formula & space group & system & theory & remark & result \\
\hline
alpha-Zn$_{3}$(PO$_{4}$)$_{2}$ & C2/c, #15 & - & Boltzmann equation in r²SCAN & - & share of the lattice thermal conductivity that is tunnelling between modes at 300 K by the Boltzmann equation in r2SCAN 13.79 %; ratio of the best direction's lattice thermal conductivity to the worst's at 300 K by the Boltzmann equation in r2SCAN 1.59; lattice thermal conductivity in its worst direction at 300 K by the Boltzmann equation in r2SCAN 1.61 W/(m K); mean width of the phonons, as a share of their frequency, at 300 K by the Boltzmann equation in r2SCAN 2.93 %; mean lattice thermal conductivity in r2SCAN at 300 K 2.22 W/(m K) \\
delafossite SmCuO$_{2}$ & - & - & r²SCAN+U+rVV10 & 4f moments left out & net magnetic moment 0.00 μB per atom \\
wurtzite InBi & - & - & HSE06+D3 & - & net magnetic moment 0.00 μB per atom \\
Y$_{4}$ZrN$_{5}$ & I4/m, #87 & - & isotropic Eliashberg theory in r²SCAN & - & superconducting temperature by isotropic Eliashberg theory 0.2 K \\
Ca2GaSbN4 & Pmn21 & - & r2SCAN meta-GGA & - & net magnetic moment 0.00 μB per atom \\
AgMg$_{2}$GaSe$_{4}$ & I$\bar{4}$2m, #121 & temperature: 300, mass of: Ag, mass: 63.5 & Boltzmann equation in r²SCAN, with Ag's mass set to 63.5 & - & share of the lattice thermal conductivity that is tunnelling between modes at 300 K by the Boltzmann equation in r2SCAN, with one element's mass changed 3.37 %; share of the heat-carrying phonons' scattering that is by four-phonon collisions at 300 K by the Boltzmann equation in r2SCAN, with one element's mass changed 23.5 %; free path beyond which half of the heat is carried at 300 K by the Boltzmann equation in r2SCAN, with one element's mass changed 62.3 nm; lattice thermal conductivity along a at 300 K by the Boltzmann equation in r2SCAN, with one element's mass changed 3.18 W/(m K); lattice thermal conductivity along b at 300 K by the Boltzmann equation in r2SCAN, with one element's mass changed 3.18 W/(m K); lattice thermal conductivity along c at 300 K by the Boltzmann equation in r2SCAN, with one element's mass changed 3.21 W/(m K) \\
Hf$_{4}$N$_{3}$ & R$\bar{3}$m, #166 & spin-orbit: if heavy & Eliashberg theory (on r²SCAN's linear response, with PBEsol's spin-orbit correction) & - & superconducting temperature by isotropic Eliashberg theory in r2SCAN, with any correction for spin-orbit coupling 3.0 K; superconducting temperature by anisotropic Eliashberg theory in r2SCAN, with any correction for spin-orbit coupling 3.6 K; electron-phonon coupling λ 0.56; logarithmic mean energy of the phonons that couple 25.6 meV; Sommerfeld coefficient γ in r2SCAN, with any correction for spin-orbit coupling 7.67 mJ/(mol K²); London penetration depth without defects in r2SCAN, with any correction for spin-orbit coupling 59 nm \\
Tb$_{3}$Ir$_{3}$Ga$_{8}$ & Immm, #71 & - & r2SCAN meta-GGA & - & formation energy -0.75 eV per atom \\
Cu3TaTe2S2 & Cmm2 & - & r2SCAN meta-GGA & - & shear modulus 26 GPa; Young's modulus 63 GPa \\
RbNaO & P4/nmm, #129 & - & rev-vdW-DF2 & - & computed band gap 2.18 eV \\
In$_{2}$TeS$_{2}$(103) surface & I4$_{1}$md, #109 & - & r²SCAN+rVV10 & - & surface energy 0.61 J/m² \\
TiTa6W5 & Amm2 & (012) surface & r2SCAN meta-GGA & - & surface energy 3.01 J/m² \\